Calculated properties

r²SCAN, with a whole hole predicts that HfZrO [P31m] (element: O, hole: whole) has an energy of the first inflection in the oxygen K-edge XANES in the full core-hole (FCH) approximation of 532.5 eV, an O K-edge first-peak energy with a full core hole of 534.4 eV, a cross-section σ at the first oxygen K-edge NEXAFS peak with a full 1s hole of 1.406 Mb and a position of the oxygen K-edge absorption maximum in the full core-hole (FCH) approximation of 534.4 eV.
HSE06, on the structure from r²SCAN predicts that NiTiO3 [R3c] has an ε_inf of 5.24.
DFT-r2SCAN gives the (111) surface of K2BiIrO6 [Fm-3m] a γ_surf of 0.4 J/m².
DD-r²SCANH predicts that akimotoite (MgSiO3) [R-3] has a DD-r2SCANH minimum direct gap minus fundamental gap of 0.10 eV.
r²SCAN with the gap of G₀W₀@r²SCAN, with independent particles predicts that Cs4PrDy2BiSeS7 [Cm] (gap: G0W0, wavelength: 193, period: 100, width: 30, height: 150) has a 193 nm refractive index (RI) of the film of 1.90 and a film k at 193 nm of 1.30.
r²SCAN, from the optical spectrum predicts that SrMg3Ag2 [P6/mmm] has an intraband plasma frequency of 5.92 eV.
DFT-HSE06 gives MgAl2Ti3O10 [Amm2] an ε_inf of 3.94, a wavenumber of the lowest optical phonon at the Γ point of 145 1/cm, a highest optical phonon frequency for q → 0 including the nonanalytic term of 955 1/cm, a birefringence Δn at zero frequency of 2.26 and a lowest IR-active phonon frequency of 145 1/cm.
DFT-r2SCAN predicts that AuAlSi2As4 [I-4] has a magnetization M of 0.0 μB/atom.